First-principles data

- a single N adatom on Cu(111): r2SCAN+rVV10 (remark: not checked against measurements) adsorption energy from the free atom (negative if bound) -3.424 eV
- a single Cu adatom on Ru(0001) with Bi in a quarter of its top layer: r2SCAN+rVV10 (remark: this method missed its lab check on metal adatoms; the slab's magnetism may be an artefact; the clean slab's structure differs between functionals; the added element's arrangement is assumed) adsorption energy from the free atom (negative if bound) -3.242 eV
- isolated Ru adatom on Co(0001) with 0.25 ML of Ru substituted into the surface layer: r2SCAN+rVV10 (remark: this method missed its lab check on metal adatoms; the added element's arrangement is assumed) adsorption energy from the free atom (negative if bound) -5.075 eV
- isolated Ru adatom on 2 ML of pseudomorphic Ta on W(110): DFT-PBEsol (remark: the same calculation in r2SCAN+rVV10 missed its lab check on metal adatoms; the added element's arrangement is assumed) adsorption energy from the free atom (negative if bound) -7.440 eV
- a single Cu adatom on Ta(110) with Ir in a quarter of its top layer: r2SCAN+rVV10 (remark: this method missed its lab check on metal adatoms; the added element's arrangement is assumed) adsorption energy from the free atom (negative if bound) -3.925 eV
- lone tungsten adatom on a pseudomorphic Pd monolayer film on Mo(110): r2SCAN+rVV10 (remark: this method missed its lab check on metal adatoms; the adatom is metastable, as it's lower once it enters or rearranges the surface; the added element's arrangement is assumed) adsorption energy from the free atom (negative if bound) -4.092 eV